PBEsol gives WMoC [P3m1] (on the lattice of HfMoC) (remark: without LO-TO splitting) a highest-frequency Γ mode without LO–TO splitting of 556 cm-1.